{"compound": "SrPb3Ge2Se8", "space_group": "C2", "method": "r²SCAN", "Sr2GeSe4–Pb2GeSe4 mixing energy (Ama2 endmembers as reference) [meV per atom]": -6.354}